First-principles data

According to r²SCAN+rVV10, the band of the O-H stretch of weakly hydrogen-bonded OH bonded to Si (2 modes per cell) at the reacting site before the step O-H* + O-MoOCl3* → (O)2MoOCl2* + HCl (earlier: MoOCl4 binds at O-H and loses Cl as HCl) on amorphous SiO2 with 4.1 OH per nm² (1.5 nm² cell) (remark: such values missed their lab check in r2SCAN+rVV10; one small patch, and a learned potential made the glass) has an intensity-weighted harmonic frequency ΣI_iω_i/ΣI_i of 3740 1/cm and a vibrational wavenumber in the harmonic approximation with hydrogen exchanged for deuterium of 2723 1/cm.